With r2SCAN+rVV10//rev-vdW-DF2, we obtain for the dissociation of Ta(CH<sub>3</sub>CH(CH<sub>2</sub>)CH<sub>3</sub>)F<sub>4</sub>* into Ta(CH<sub>3</sub>C(CH<sub>2</sub>)CH<sub>3</sub>)F<sub>4</sub>* and H* on Al-terminated Al<sub>3</sub>Ta(110) (remark: this method puts whole depositions too far uphill) an energy of reaction with all species adsorbed separately of 0.54 eV.
With harmonic transition-state theory on RPBE//rev-vdW-DF2, we obtain for the surface reaction CH<sub>3</sub>NH_ads → CH<sub>3</sub>N_ads + H_ads on single-crystal Co(0001) a log10 of the forward rate constant in s⁻¹ at 200 °C of 8.3, a log10 of the forward rate constant in s⁻¹ at 300 °C of 9.1, a log10 of the forward rate constant in s⁻¹ at 400 °C of 9.8 and a lg(k<sub>rev</sub>/s⁻¹) at 300 °C, site-normalised, unit coverages of 3.8.
Calculations on an O atom (bonded to 4 Al at 1.82 to 2.14 Å; 4.6 Å from the defect's centre; 4.0 Å into the amorphous Al2O3 from the electrode's outer plane) at an O vacancy (1.9 Å into the amorphous Al2O3 from the electrode's outer plane) in a stack of TiN(001)/a-Al<sub>2</sub>O<sub>3</sub>/TiN(001) stack with 5.2 extra O atoms per nm² with LAK ΔSCF on r2SCAN geometries (remark: atoms' shifts narrowly missed their lab check; one small model of the interface; the stack has a lower, rebuilt form) yield an O 1s BE shift vs. the same atom without the defect of 1.13 eV.
With transition-state theory on RPBE with r2SCAN+rVV10's prefactor, we obtain for a single ruthenium adatom on W(110) whose surface layer is a quarter Pd (remark: not checked against measurements; the added element's arrangement is assumed) a Γ<sub>hop</sub> per path in the easiest direction at 25 °C of 2.9e-13 s⁻¹, a Γ<sub>hop</sub> per path in the easiest direction at 100 °C of 3e-08 s⁻¹, a Γ<sub>hop</sub> per path in the easiest direction at 250 °C of 0.015 s⁻¹ and a Γ<sub>hop</sub> per path in the easiest direction at 400 °C of 21 s⁻¹.
With transition-state theory on optB88-vdW//r2SCAN+rVV10, we obtain for H2 adsorbed on a full inhibitor layer of ethanol (bound by EtOH → C2H5O* + ½ H2; 4.7 per nm²) on bare Cu(111) (1.48 nm² cell, gas at 10 Pa) (remark: r2SCAN+rVV10 missed its lab check on layers' densities and losses) a log10 θ<sub>mol</sub>,eq (fractional, non-reactive) at 250 °C of -7.0.
Calculations on the aminated (001) face of monoclinic-phase HfO<sub>2</sub> carrying 3.8 bridge-bonded NH<sub>2</sub> and 3.8 bridge-bonded OH per square nanometer, after adsorbing 3.8 molecules of HF per square nanometer (periodic surface cell, 1.05 nm² in area) with r2SCAN+rVV10 (remark: a rebuilt layer, which a real surface needn't reach; from a provisional projection; the starting surface has a lower form) yield a baseline mean ICOHP per surviving N–Hf back bond, prior to modification, surface N that goes on to bond 1 added H of -4.45 eV and a mean ICOHP of the intact N–Hf back bonds after modification, for surface N bonded to 1 added H of -3.02 eV.
With PBEsol ΔSCF on r2SCAN+rVV10 geometries, we obtain for a C atom (in C6H16HfN2; bonded to 3 H and C; one of 2 alike) of the adsorbed product of the step O-H* + O-Hf(NEtMe)3* → (O)2Hf(NEtMe)2* + HNEtMe (earlier: Hf(NEtMe)4 binds at O-H and loses NEtMe as HNEtMe) on amorphous SiO2 with 4.1 OH per nm² (coverage 0.69 per nm²) (remark: its lab check passed, but had no case like this; one small patch, and a learned potential made the glass; the surface is metastable, as it has a lower form; the product may have lower forms) a C 1s core-level binding energy (CLBE, from the surface's pre-adsorption vacuum level, aligned to one measured peak) of 289.81 eV.
With HSE06 on r2SCAN geometries, we obtain for a Ga atom (bonded to 4 O; 3.83 Å from the defect) at an O vacancy holding one H (charge -1; as H on metal; the missing O was bonded to 3 In; nearest metals In at 1.9 Å, In at 1.9 Å, In at 2.0 Å, Zn at 2.9 Å and Ga at 3.5 Å) in a-InGaZnO<sub>4</sub> (cooling rate 3 K/ps) (remark: such values missed their lab check; a learned potential made the glass; metals trap two of the electrons, and in HSE06 such forms are almost never as stable as charge +1; includes a lasting rearrangement of the glass) a ⁷¹Ga C_Q of -18.5 MHz.
With r2SCAN + T-matrix and Boltzmann transport, we obtain for an Ir-for-C substitution (Ir<sub>C</sub>) in 4H-SiC (4H structure, k site of the C sublattice, defect charge +1, phonon-carrier scattering excluded, isotropic average) (remark: this method missed its lab check on dopants that give free carriers; the defect's scattering is probably a little low) a k<sub>L</sub> (300 K, defect conc. 1e17 cm⁻³) of 425 W/(m·K), a phonon heat conductivity for 1 × 10¹⁸ defects per cubic centimetre at 300 K of 403 W/(m·K), a phonon contribution to the thermal conductivity at 300 K with 1 × 10¹⁹ defects per cm³ of 311 W/(m·K) and a κ<sub>L</sub> at 300 K with 1 × 10²⁰ defects/cm³ of 134 W/(m·K).
With PBE0-D3(BJ), we obtain for the gas-phase reaction Zn(C2H5)F → ZnHF + C2H4 a magnitude of the imaginary frequency at the transition state of 847 1/cm, a d<sub>TS</sub>(C-H), breaking bond of 1.676 angstrom, a d<sub>TS</sub>(Zn-C), breaking bond of 2.056 angstrom and a Zn···H distance in the TS geometry (bond making) of 1.664 angstrom.
Calculations on the gas-phase dissociative ionization e⁻ + Co(CO)2(NO)(PH3) → Co(CO)(NO)(PH3)⁺ + CO + 2 e⁻ with ωB97M-V//ωB97X-D3(BJ) (remark: not checked against measurements; far from the other functionals; spin-contaminated) yield a reaction threshold energy from thermochemistry at 0 K of 7.92 eV.
Calculations on the gas-phase reaction InMe2(dmp) → InMe2 + dmp (dmp: 3-dimethylaminopropyl) with ωB97M-V//PBE0-D3(BJ) (remark: not checked against measurements) yield a DH_298 (bond dissociation enthalpy) of 322.8 kJ mol⁻¹, a reaction Gibbs free energy at 298 K and 1 bar of 257 kJ mol⁻¹, a reaction Gibbs free energy at 500 K and 1 bar of 212 kJ mol⁻¹ and a reaction Gibbs free energy at 700 K and 1 bar of 168 kJ mol⁻¹.
Calculations on an antiparallel bilayer of ZrSe2 in AbC AcB stacking (sites lettered from the bottom, anions in capitals) with rev-vdW-DF2 (remark: not checked against measurements; sensitive to the choice of valence shells) yield a distance from the top atomic plane of the lower layer to the bottom atomic plane of the upper layer of 3.066 angstrom.
Calculations on the fragmentation Ta(NH<sub>2</sub>)Cl<sub>2</sub>(a) → TaCl<sub>2</sub>(a) + NH<sub>2</sub>(a) on (10-11)-oriented ε-TaN with nitrogen termination with harmonic transition-state theory on optB88-vdW//rev-vdW-DF2 (remark: the same calculation in rev-vdW-DF2 missed its lab check on barriers) yield a log10 of the forward rate constant in s⁻¹ at 200 °C of 6.5, a log10 of the forward rate constant in s⁻¹ at 300 °C of 7.7, a log10 of the forward rate constant in s⁻¹ at 400 °C of 8.6 and a lg(k<sub>rev</sub>/s⁻¹) at 300 °C, site-normalised, unit coverages of 4.6.
Calculations on oxygen vacancy near the a-HfO<sub>2</sub>/a-InGaZnO<sub>4</sub> interface (6.3 Å deep in a-InGaZnO<sub>4</sub> from interface 1, bonded to 2 Ga and 1 In, for E<sub>F</sub> at the valence band edge of a-InGaZnO<sub>4</sub> and O<sub>2</sub> molecules as the reservoir) with HISS (remark: one site in one model; not converged with the cell's size; not checked against measurements) yield a defect formation energy E<sub>f</sub> for q = +1 of 1.76 eV.
Calculations on a zero-bias MIM junction of FE Hf<sub>0.5</sub>Zr<sub>0.5</sub>O<sub>2</sub>(111) (Pca2_1) with Ru(0001) on both sides (6 cation planes thick, ordered alloy, hcp Ru strained to fit the film, abrupt single-domain model, polarization counted from cubic fluorite, with 1/4 O removed for each outermost cation at its top interface, polarized toward the top interface) with TASK on r2SCAN+rVV10 geometries (remark: the same calculation in HSE06 missed its lab check) yield a conduction-band offset from the electrode Fermi level (P away from the interface) of 2.16 eV, a Schottky barrier for electrons Φ<sub>Bn</sub> (P toward the contact) of 2.22 eV, a hole Schottky barrier height with polarization pointing away from the interface of 3.16 eV and a hole Schottky barrier height with polarization pointing toward the interface of 3.10 eV.
With transition-state theory on r2SCAN+rVV10, we obtain for HfCl4 adsorbed on a full inhibitor layer of acetylacetone (enol) (bound by Hacac + OH* → C5H7O2* + H2O; 2.8 per nm²) on wurtzite CoO(0001) with 5.7 bridging OH per nm² (a model of native cobalt oxide) (1.40 nm² of surface per supercell) (remark: not checked against measurements; with estimated vibrations) an Arrhenius E<sub>des</sub> for intact molecular desorption at 250 °C of 2.19 eV, a log10 A (s⁻¹), molecular desorption, 250 °C of 17.9, a log10 of the molecular desorption rate constant in s⁻¹ at 150 °C of -8.1, a log10 of the molecular desorption rate constant in s⁻¹ at 250 °C of -3.2 and a log10 of the molecular desorption rate constant in s⁻¹ at 350 °C of 0.2.
With harmonic transition-state theory on r2SCAN+rVV10//rev-vdW-DF2, we obtain for the reaction Ru(C2H5)Cp(CO)2* + O* → Ru(C2H5)Cp(CO)* + CO2* on Ru(10-15) (remark: the same calculation in rev-vdW-DF2 missed its lab check on barriers; a lower path, on which other bonds change too, may exist; a much lower path may exist) a log10 of the forward rate coefficient in s⁻¹ per surface site at 200 °C, for unit coverages of the reactants of -10.7, a log10 of the forward rate coefficient in s⁻¹ per surface site at 300 °C, for unit coverages of the reactants of -6.5, a log10 of the forward rate coefficient in s⁻¹ per surface site at 400 °C, for unit coverages of the reactants of -3.6 and a lg(k<sub>rev</sub>/s⁻¹) at 300 °C, site-normalised, unit coverages of -15.1.
With PBE0-D3(BJ) on r2SCAN+rVV10 geometries, we obtain for the reaction Si-O + H2O → Si-OH + H-O of one molecule with one Si-O bond in non-crystalline Hf<sub>2</sub>Si<sub>2</sub>O<sub>5</sub>N<sub>2</sub> (at a representative 1.59 Å Si–O bond, attacked Si coordinated by 4 O, leaving O by 1 Si and 1 Hf, Si–O–Hf angle 129°) (remark: a learned potential made the glass) a computed electronic gap of the cell at k = 0 before the gas molecule enters of 5.32 eV and a computed zone-centre energy gap of the cell before the neighbouring molecule reacts of 5.43 eV.
With PBEsol ΔSCF on r2SCAN+rVV10 geometries, we obtain for an N atom (in C8H24N4Ta; bonded to 2 C and Ta; one of 2 alike) of reacted Ta(NMe2)5 (split into C8H24N4Ta (on Al and O) and C2H6N (on Al)) on bare α-Al2O3(0001) (coverage 0.73 per nm²) (remark: not checked against measurements; other products may be lower) a core-level N 1s binding-energy shift (relative to N bonded to 2 C and Ta in gaseous Ta(NMe2)5, the mean over its unlike such atoms) of 1.01 eV.
Calculations on the decomposition of *CNH to *NH and *C over PtSi(011) with Si termination (axis convention b < a < c) with optB88-vdW//rev-vdW-DF2 (remark: the same calculation in rev-vdW-DF2 missed its lab check; the surface itself rearranges) yield an activation energy from the adsorbed reactant of 2.18 eV.
With ωB97M-V//r2SCAN+rVV10, we obtain for the etch reaction LaF3(s) + TMEDA(g) → LaF3(TMEDA)(g) (TMEDA = tetramethylethylenediamine) of crystalline LaF<sub>3</sub> in P-3c1 (remark: only r2SCAN+rVV10 has a lab check's verdict) a total reaction energy per atom removed of 2.87 eV.
Calculations on the reaction NH2* + MeSH → SMe* + NH3 (MeSH = methanethiol) on amorphous Si<sub>3</sub>N<sub>4</sub> with 4.3×10¹⁴ cm⁻² NH<sub>2</sub> and 4.3×10¹⁴ cm⁻² NH (cell footprint 1.16 nm², gas pressure set to 10 Pa) with transition-state theory on HSE06-D3(BJ)//r2SCAN+rVV10 (remark: not checked against measurements; its edge-sharing tetrahedra may be unusually reactive; one patch of a glass that a learned potential made; the slab has a lower form) yield an Arrhenius activation energy for product desorption into the gas phase at 250 °C of 0.47 eV and a log10 k in s⁻¹ for the product desorption step at 250 °C of 10.1.
With r2SCAN+rVV10, we obtain for Hf<sub>0.5</sub>Zr<sub>0.5</sub>O<sub>2</sub> (polar orthorhombic Pca2₁) doped with Sc on 6.25% of the cation sublattice and charge-balanced by vacancies on 1.56% of O sites ((111) thin film under 0% biaxial strain, one quasirandom Hf<sub>15</sub>Zr<sub>15</sub>Sc<sub>2</sub>O<sub>63</sub> supercell) (remark: not checked against measurements) a unit-cell parameter a of 5.237 angstrom, a lattice constant b of 5.037 angstrom and a lattice parameter c of 5.082 angstrom.
Calculations on Al3 Os2 in No. 139 (DFT-r2SCAN optimised crystal structure) with PBEsol + Boltzmann transport with a constant mean free path (remark: the same calculation in r2SCAN missed its lab check; so anisotropic that a polycrystal's value can lie far from the mean) yield an ordinary Hall effect (OHE) coefficient in a weak a-axis magnetic field at 295 K (negative for electrons) of 2.19 ×10⁻¹⁰ m³/C, an ordinary weak-field Hall coefficient at 295 K with the field along the c axis (negative for electron-like carriers) of 4.97 ×10⁻¹⁰ m³/C and a directionally averaged low-field Hall coefficient R<sub>0</sub> at T = 295 K of 3.12 ×10⁻¹⁰ m³/C.
With RPBE//rev-vdW-DF2, we obtain for atomic H adsorbed on Ru/Si-terminated RuSi(110) (CsCl structure) (slab area 0.97 × 10⁻¹⁴ cm² per cell) (remark: not checked against measurements) an integral formation energy per adsorbate at 1.0 nm⁻², referred to gaseous H<sub>2</sub> of -0.09 eV, an integral formation energy per adsorbate at 4.1 nm⁻², referred to gaseous H<sub>2</sub> of -0.15 eV, an integral formation energy per adsorbate at 6.2 nm⁻², referred to gaseous H<sub>2</sub> of -0.07 eV, an integral formation energy per adsorbate at 8.2 nm⁻², referred to gaseous H<sub>2</sub> of -0.05 eV, an integral formation energy per adsorbate at 10.3 nm⁻², referred to gaseous H<sub>2</sub> of -0.05 eV and an integral formation energy per adsorbate at 12.3 nm⁻², referred to gaseous H<sub>2</sub> of -0.04 eV.
Calculations on a short-circuited SrRuO<sub>3</sub>/BaTiO<sub>3</sub>/SrRuO<sub>3</sub> (001) capacitor with a tetragonal P4mm film and SrO-terminated electrodes (abrupt interfaces, cubic perovskite SrRuO<sub>3</sub> strained to match a single-domain, TiO<sub>2</sub>-terminated film of 17 cation planes, biaxial film strain -1%, planes numbered from the film face carrying negative bound charge) with r2SCAN+rVV10 (remark: not checked against measurements) yield an out-of-plane component of the cation–anion relative polar displacement for cation layer 1 of 0.12 angstrom, an out-of-plane component of the cation–anion relative polar displacement for cation layer 2 of 0.10 angstrom, an out-of-plane component of the cation–anion relative polar displacement for cation layer 3 of 0.11 angstrom, an out-of-plane component of the cation–anion relative polar displacement for cation layer 4 of 0.10 angstrom, an out-of-plane component of the cation–anion relative polar displacement for cation layer 5 of 0.12 angstrom and an out-of-plane component of the cation–anion relative polar displacement for cation layer 6 of 0.10 angstrom.
With HISS, we obtain for F on O's site in amorphous In-Ga oxide (In:Ga = 2:1) (at an O site originally bonded to Ga at 1.86 Å, Ga at 1.94 Å, In at 2.26 Å) (remark: a learned potential made the glass; not checked against measurements; one site in one model; includes a lasting rearrangement of the glass) a (+/-) CTL below the CBM of -0.95 eV.
Calculations on SiF<sub>2</sub>I<sub>2</sub> on Si-terminated MnP-type RhSi(011), axes b < a < c with r2SCAN+rVV10//rev-vdW-DF2 (remark: the same calculation in rev-vdW-DF2 missed its lab check on binding energies) yield a harmonic Gibbs free energy of adsorption at 10 Pa and 200 °C of 0.57 eV, a harmonic Gibbs free energy of adsorption at 10 Pa and 300 °C of 0.83 eV and a harmonic Gibbs free energy of adsorption at 10 Pa and 400 °C of 1.08 eV.
With RPBE ΔSCF on r2SCAN+rVV10 geometries, we obtain for an N atom (bonded to 2 C and Ta; N-C 1.44 to 1.45 Å, N-Ta 2.03 Å; one of 4 alike) of gaseous pentakis(dimethylamido)tantalum (Ta(NMe2)5) (one molecule in free space) (remark: its lab check passed, but lacked some of these elements) a N 1s XPS binding energy on the vacuum scale with single-line experimental calibration of 402.69 eV and a N 1s BE shift from N with 3 bonded H neighbors in NH<sub>3</sub> vapor of -2.83 eV.
Calculations on an isolated neutral Ar–Sc atom pair (lowest-energy state found, with respect to the isolated atoms) with scalar-relativistic ωB97M-V (remark: not checked against measurements) yield an interatomic potential at 1.8 Å of 5.205 eV, an interatomic potential at 2 Å of 2.539 eV, an interatomic potential at 2.2 Å of 1.296 eV, an interatomic potential at 2.4 Å of 0.723 eV, an interatomic potential at 2.6 Å of 0.450 eV and an interatomic potential at 2.8 Å of 0.298 eV.
Calculations on the reaction Ga-O + H2O → Ga-OH + H-O of one molecule with one Ga-O bond in non-crystalline Ga<sub>2</sub>O<sub>3</sub> (in the product formed at one 1.93 Å bond chosen for its low-lying saddle point, between the attacked Ga (bonded to 4 O) and the leaving O (bonded to 3 Ga, at 93° and 137° to the bond)) with r2SCAN+rVV10 (remark: a learned potential made the glass; other bonds change too; the molecule falls apart with no barrier) yield an internuclear distance r between the attacked gallium and the leaving oxygen of 3.23 angstrom, a distance of the molecule's oxygen atom from the attacked gallium atom of 1.93 angstrom, a r(O_mol···H_transferred) of 1.60 angstrom and a distance between the leaving-group oxygen and the transferring hydrogen of 1.01 angstrom.